{"compound": "HfSnO4", "space_group": "I-4m2", "system": "O 1s core level, reference: IrO2, in space group 136", "method": "DFT-r2SCAN", "VBM-referenced binding energy (BE) [eV]": 527.92, "XPS binding energy shift [eV]": -2.08, "core-level binding energy shift due to initial-state effects [eV]": -3.83, "final-state contribution to the CLS [eV]": 1.75}
{"compound": "orthorhombic PNF2", "space_group": "Cmc2_1", "system": "P 2p core level, reference: CoP, in space group 62", "method": "DFT-r2SCAN", "VBM-referenced binding energy (BE) [eV]": 132.36, "XPS binding energy shift [eV]": 2.86, "core-level binding energy shift due to initial-state effects [eV]": -0.19, "final-state contribution to the CLS [eV]": 3.05}
{"compound": "trirutile Ta2VO6", "system": "Ta 4f7/2 core level", "method": "DFT-HSE06", "VBM-referenced binding energy (BE) [eV]": 25.23}
{"compound": "tetragonal La2O2Te", "space_group": "I4/mmm", "system": "O 1s core level", "method": "DFT-HSE06", "VBM-referenced binding energy (BE) [eV]": 528.04}